First-principles data

Formula & Space group & Case & Functional & Remark & ΔE$_f$ [eV/atom] \\
\hline
half-Heusler lanthanum platinum bismuthide & - & - & r²SCAN & doubtful: it includes the strain energy of another functional's geometry & -1.18 \\
ordered Hg$_{0.5}$Zn$_{0.5}$Se$_{0.5}$Te$_{0.5}$ & P3m1 & - & PET-OMat-S+D3(BJ) (machine-learned potential) & - & -0.26 \\
ordered TaNbCTe$_{0.5}$S$_{0.5}$ & Pmm2 & 3/3 SL & PET-OMAD-S (machine-learned potential) & - & -0.35 \\
As$_2$Mo$_2$P$_2$TaW & Pm & 1/1 SL & r²SCAN & - & -0.48 \\
ordered Sn$_{0.5}$Ge$_{0.5}$Se$_{0.5}$S$_{0.5}$ & Cm & 2/2 SL & PET-OMAD-S (machine-learned potential) & - & -0.34 \\
cobalt ditelluride & - & 2D slab & MACE-MPA-0 (machine-learned potential) & doubtful: it includes the strain energy of another functional's geometry & -0.16 \\
LiScSe$_2$ & P$\bar{6}$m2 & - & PET-MAD-S 1.6 (machine-learned potential) & - & -1.65 \\
Bi2Te3 & - & sheet & PBE+D3(BJ) & - & -0.13 \\